## protonolysis reaction SiHF(CH₃)₂(g) + HF(g) → SiHF₂CH₃(g) + CH₄(g)
ωB97M-V//ωB97X-D3(BJ) results
298 K reaction enthalpy: -151.3 kJ/mol
reaction Gibbs free energy (T = 100 °C, p = 1 bar): -149.6 kJ/mol
reaction Gibbs free energy (T = 200 °C, p = 1 bar): -148.7 kJ/mol
reaction Gibbs free energy (T = 300 °C, p = 1 bar): -147.7 kJ/mol
reaction Gibbs free energy (T = 400 °C, p = 1 bar): -146.4 kJ/mol

## gas-phase ligand exchange SnCl2 + Si(CH3)3(N(CH3)2) → Sn(N(CH3)2)Cl + SiCl(CH3)3
PBE0-D3(BJ)//ωB97X-D3(BJ) results
remark: not checked against measurements
298 K reaction enthalpy: 13.9 kJ/mol

## the gas-phase ligand exchange WOF4 + SiH2Cl2 → WH(O)F3 + SiHCl2F
CCSD(T)//ωB97X-D3(BJ) results
remark: not checked against measurements
298 K reaction enthalpy: -14.2 kJ/mol

## gas-phase protolysis Rh(CH2CHCHCH2)Cp + CH3C(O)OH → Rh(CH2CHCHCH2)(CH3C(O)O) + CpH
ωB97M-V//ωB97X-D3(BJ) results
remark: this method missed its lab check on transition metals' reaction enthalpies
298 K reaction enthalpy: 93.7 kJ/mol
reaction Gibbs free energy (T = 100 °C, p = 1 bar): 91.2 kJ/mol
reaction Gibbs free energy (T = 200 °C, p = 1 bar): 91.0 kJ/mol
reaction Gibbs free energy (T = 300 °C, p = 1 bar): 90.8 kJ/mol
reaction Gibbs free energy (T = 400 °C, p = 1 bar): 90.8 kJ/mol

## vapor-phase ligand redistribution ScBr₃ + Al(N(CH₃)₂)3 → Sc(N(CH₃)₂)Br₂ + Al(N(CH₃)₂)2Br
ωB97M-V//ωB97X-D3(BJ) results
remark: not checked against measurements
298 K reaction enthalpy: -4.4 kJ/mol
reaction Gibbs free energy (T = 100 °C, p = 1 bar): -13.6 kJ/mol
reaction Gibbs free energy (T = 200 °C, p = 1 bar): -16.0 kJ/mol
reaction Gibbs free energy (T = 300 °C, p = 1 bar): -18.3 kJ/mol
reaction Gibbs free energy (T = 400 °C, p = 1 bar): -20.6 kJ/mol

## vapor-phase conversion of IrCl₃ into Ir(SiH₂Cl)Cl₄ via SiH₂Cl₂ oxidative addition
PBE0-D3(BJ)//ωB97X-D3(BJ) results
remark: the same calculation in ωB97M-V missed its lab check on transition metals' reaction enthalpies; a species has a lower, rearranged form; strong spin-orbit coupling is left out; an atom bridges the metal and another atom in the product
298 K reaction enthalpy: -32.9 kJ/mol

## protonolysis reaction SiClF₂CH₃(g) + HF(g) → SiClF₃(g) + CH₄(g)
PW6B95-D3(BJ)//ωB97X-D3(BJ) results
298 K reaction enthalpy: -129.1 kJ/mol

## protonolysis reaction SiH₂Cl₂(g) + HBr(g) → SiHBrCl₂(g) + H₂(g)
ωB97M-V//ωB97X-D3(BJ) results
298 K reaction enthalpy: -75.3 kJ/mol
reaction Gibbs free energy (T = 100 °C, p = 1 bar): -67.8 kJ/mol
reaction Gibbs free energy (T = 200 °C, p = 1 bar): -66.1 kJ/mol
reaction Gibbs free energy (T = 300 °C, p = 1 bar): -64.7 kJ/mol
reaction Gibbs free energy (T = 400 °C, p = 1 bar): -63.4 kJ/mol